First-principles data

Within r2SCAN+rVV10, a surface O atom (bonded to Si, and to Hf of the adsorbate; 0.3 Å below the adsorbate-free surface's top heavy atom) beside the adsorbed product of the step O-Hf(OMe)3* → O-HfH(OMe)2* + H2C=O (earlier: Hf(OMe)4 monomer binds at O-H and loses OMe as MeOH) on α-cristobalite SiO2 (101) with silanol number αOH = 4.9 nm⁻² (single silanols) (adsorbed at an areal density of 0.61/nm²) (remark: the product may have lower forms) is found to have a bond length O-Si of 1.61 Å and a bond length O-Hf (to the adsorbate) of 1.94 Å.